| Compound | System | Functional | Remark | Stable charge state q for E_F anywhere in the Si0.75Ge0.25 band gap [e] |
|---|---|---|---|---|
| Ge dangling bond (backed by two Si and one Ge) with added H near the interface of SiO2 on relaxed Si0.75Ge0.25(001) | located in Si0.75Ge0.25, interface 1 at a distance of 0.9 Å | HSE06 | one site in one model; shallow levels aren't counted; a lower structure may be missing | 0.00 |